Simulation summary

- fcc Rh, aluminum-vacancy complex (AlRh–VRh), in the most stable geometry along its diffusion pathway: RPBE (remark: a rival form or path lies close; the same calculation in PBEsol missed its lab check) trace of the relaxation volume tensor -4.9 Å3
- freestanding (1̄11)-oriented monoclinic Hf₀.₅Zr₀.₅O₂ (P21/c) thin film with a thickness of 3 cation layers, alternating planes of hafnium and zirconium, uptake of 4 H₂O per 44 Å² cell on each face: LDA on r²SCAN+rVV10 geometries (remark: not checked against measurements; some molecules are loosely bound and turn easily; sensitive to the arrangement of H) size of the vacuum-level shift from one face to the other 0.01 eV
- H at an O vacancy site in amorphous In Zn oxide with In and Zn in the atomic ratio 1:2, mean over 6 sites in a 2 In + 2 Zn environment: HSE06 hybrid DFT (remark: a learned potential made the glass; not checked against measurements; leaves out levels buried in the valence band; some of its traps are shallow in r2SCAN, and may ionise in a larger cell) Ed − EC (filled KS defect level), q = -1 -0.08 eV
- wurtzite Al0.75Sc0.25N with Y on 16.7% of the cation sites, (0001) film at -2% biaxial strain, one quasi-random Al28Sc12Y8N48 cell, lowest unconstrained path found for polarization reversal in 48 formula units: DFT-LDA (remark: not checked against measurements) polarization switching barrier 49.0 meV per formula unit
- amorphous SiO2 with 4.1 OH per nm², band of the Si-O stretch of OH bonded to Si (mixed with the motion of the slab's own bonds; symmetric Si-O stretch of OH bonded to Si; 4 modes per cell) at the reacting site before the step O-H* + HfCl4 → O-HfCl3* + HCl, 1.5 nm² cell: rev-vdW-DF2 (remark: not checked against measurements; one small patch, and a learned potential made the glass) IR band intensity per simulation cell (electric field along the surface normal) 250 km/mol
- Mo-substitutional Y in freestanding ML 2H-MoS₂: rev-vdW-DF2 (remark: not checked against measurements) neutral defect formation energy referenced to hcp Y and bcc Mo 1.13 eV
- H/Ge(100)-(2×1) at 1 ML coverage (one H on each dimerized Ge), band of the antisymmetric C-H stretch of CH3 bonded to C (6 modes per cell) at the reacting site after the step Ge-H* + Hf(NEtMe)4 → Ge-Hf(NEtMe)3* + HNEtMe, 1.3 nm² supercell: rev-vdW-DF2 (remark: not checked against measurements; the product may have lower forms) IR band intensity per simulation cell (electric field along the surface normal) 26 km/mol
- CH₂F⁻ formation by electron attachment to gas-phase CH₂F₂ with loss of a neutral fluorine atom: r²SCAN-D4//ωB97X-D3(BJ) (remark: not checked against measurements) thermodynamic threshold (T = 0 K) 4.94 eV
- CoSi₂ (Fm3̄m), P randomly substituted for Si, defect-to-lattice-site ratio 5.8:100, corresponding to 9% of the silicon positions: DFT (PBEsol) density of states at the Fermi level 0.29 states/(eV atom)
- gaseous AlBr3, name: aluminium tribromide: ωB97M-V//ωB97X-D3(BJ) Br 4p contribution to the orbital from which the electron is removed in vertical ionisation 100 %, r_rms (ionized orbital, vertical ionization) 2.5 Å
- gas-phase dissociative electron attachment e⁻ + FeCp(SiH3)(CO)2 → Fe(SiH3)(CO)2⁻ + Cp: ωB97M-V//ωB97X-D3(BJ) (remark: not checked against measurements; the double hybrid and the other functionals disagree; spin-contaminated) thermodynamic threshold (T = 0 K) 2.29 eV
- single N dopant replacing a host atom 0.3 Å under the Ru(101̄1) surface, N moves off-site on relaxation: RPBE on rescaled rev-vdW-DF2 geometries (remark: the same calculation in rev-vdW-DF2 missed its lab check on pure metals) substitutional incorporation energy (N source: gaseous NH₃ minus 3/2 H₂, Ru sink: crystalline Ru) 1.46 eV, energy of segregation from the corresponding site 4.4 Å deep to this site (negative if favorable) -2.83 eV
- near-interface oxygen vacancy in a-HfO₂/a-In₂O₃, 2.4 Å into the amorphous In2O3 from interface 1, total charge +1, reaction: H in the O vacancy → the vacancy + H on a nearby anion: r2SCAN meta-GGA (remark: one path at one site in one model; only H's modes are counted; not checked against measurements) zero-point energy correction to the forward activation energy, with hydrogen -0.065 eV, ZPE correction to the forward barrier (D) -0.046 eV, ΔE_ZPE,rev (H) -0.204 eV, zero-point shift of the backward barrier, ²H -0.144 eV, reaction ZPE change, products minus reactants, with ¹H 0.139 eV, reaction ZPE change, products minus reactants, with D 0.098 eV
- polar orthorhombic (Pca21) ZrO2 with Sc on 3.12% of the cation sites and Nb on 3.12% of the cation sites, stress-free, one quasi-random Zr30ScNbO64 cell, uniform polarization reversal with the polar and spacer layers swapping roles: r²SCAN+rVV10 (remark: not checked against measurements; another path to the same state is lower) polarization switching barrier 100.2 meV per formula unit
- gaseous SbH2(SH), name: dihydrido(sulfanyl)antimony: ωB97M-V//ωB97X-D3(BJ) S 3p contribution to the orbital from which the electron is removed in vertical ionisation 91 %, H 1s contribution to the orbital from which the electron is removed in vertical ionisation 8 %, r_rms (ionized orbital, vertical ionization) 1.5 Å
- transition state of the gas-phase abstraction Ru(EtCp)(dmpd) + CH3 → Ru(cyclo[C(CHCH3)CHCHCHCH])(dmpd) + CH4, doublet path; dmpd: 2,4-dimethylpentadienyl: ωB97X-D3(BJ) breaking carbon–hydrogen bond distance 1.29 Å, C-H Mayer bond order (breaking bond) 0.53, length of the developing carbon–hydrogen bond 1.40 Å, MBO(C···H) for the bond being formed 0.51